Crystal & Symmetry & System & Functional & Lattice constant a [angstrom] & Cell length c [angstrom] & Density [g/cm³] & Average distance from each atom to its closest neighbor [angstrom] & min. F–1NN distance [angstrom] & First-shell F bond distance (max.) [angstrom] \\
\hline
FI2Y & P6_3/mmc, No. 194 & +3% biaxial strain parallel to (11-20) & HSE06+D3 & 4.153 & 16.43 & 5.004 & 2.753 & 2.330 & 2.456 \\